First-principles data

[PET-MAD-S 1.6 (machine-learned potential)] Sr4Zn in I4/m: shear modulus (Hill average) = 5.24 GPa, Young's modulus (Hill average) = 13.75 GPa, elastic constant C11 = 18.08 GPa, elastic constant C12 = 11.13 GPa, elastic constant C13 = 5.38 GPa, elastic constant C33 = 30.36 GPa
[MACE-MPA-0 (machine-learned potential)] AlMg2NaSeS3 in Cm: shear modulus (Hill average) = 14.17 GPa, Young's modulus (Hill average) = 38.38 GPa, highest zone-centre vibration of the computed cell = 413.4 cm⁻¹, energy of mixing from NaMg2AlS4 and NaMg2AlSe4 in the I-42m structure = 7.442 meV/atom, Poisson's ratio (Hill average) = 0.354, longitudinal speed of sound in a polycrystal = 5.154 km/s
[MACE-MPA-0 (machine-learned potential)] Zn3Si2GeP6 in C2: shear modulus (Hill average) = 37.77 GPa, Young's modulus (Hill average) = 98.19 GPa, highest zone-centre vibration of the computed cell = 413.9 cm⁻¹, energy of mixing from ZnGeP2 and ZnSiP2 in the P-4m2 structure = -3.105 meV/atom, Poisson's ratio (Hill average) = 0.300, longitudinal speed of sound in a polycrystal = 6.105 km/s
[WC] Cd2ZnHgS4 in Amm2: shear modulus (Hill average) = 17.02 GPa, Young's modulus (Hill average) = 47.29 GPa, highest zone-centre vibration of the computed cell = 325.6 cm⁻¹, energy of mixing from HgZn3S4 and HgCd3S4 in the Amm2 structure = 12.10 meV/atom, Poisson's ratio (Hill average) = 0.389, longitudinal speed of sound in a polycrystal = 4.113 km/s